{"formula": "V2S", "sg": "P4/nmm", "case": "neutral antisite S on the vanadium sublattice (14-fold site), supercell of 24 atoms", "xc": "rVV10", "density of electronic states g(E) within roughly 0.4 eV on either side of the Fermi level [states/eV per atom]": 0.820}
{"formula": "Cr4Ru", "sg": "I4/m", "xc": "TM", "density of electronic states g(E) within roughly 0.4 eV on either side of the Fermi level [states/eV per atom]": 1.087}